Sc<sub>2</sub>AlGaN<sub>4</sub> (space group Cm, No. 8)
functional: PET-MAD-S 1.6 (machine-learned potential)
arithmetic mean of the Voigt and Reuss shear moduli: 143.0 GPa
Young's modulus E in the Hill approximation: 349.6 GPa
Γ-point frequency of the computational cell's topmost phonon branch: 705.8 cm-1
ΔH<sub>mix</sub> relative to ScAlN<sub>2</sub> (C2/m) and ScGaN<sub>2</sub> (C2/m): 1.978 meV/atom
ν<sub>VRH</sub>: 0.222
longitudinal wave velocity of the polycrystalline aggregate: 8.978 km s⁻¹

AlN (space group F-43m), (110) surface, 7.8 Å film
functional: RPBE
electron affinity (EA): 3.0 eV
experiment: AlN (P63mc): electron affinity 1.9 eV